| Compound | System | Functional | Remark | Lower limit of log10 of the uptake rate on bare SiGe over that on SiO2 (500 °C) | Lower limit of log10 of the uptake rate on bare SiGe over that on SiO2 (600 °C) | Upper limit of log10 of the uptake rate on bare SiGe over that on SiO2 (500 °C) | Upper limit of log10 of the uptake rate on bare SiGe over that on SiO2 (600 °C) |
|---|---|---|---|---|---|---|---|
| bare Si0.5Ge0.5(100), with buckled dimers (p(2×2)) versus amorphous SiO2 with 4.1 OH per nm² | initial uptake of methylsilane with no inhibitor, precursor at 10 Pa | transition-state theory on r2SCAN+rVV10 (no better than guessing on published processes) | this method missed its lab check on sticking probabilities; first steps on ideal surfaces, not a film's selectivity; one patch of a glass that a learned potential made; the limits are for a further step that takes 1 s or no time; the slab has a lower form; this approach missed its lab check on selectivity | 6.8 | 4.7 | 8.1 | 7.3 |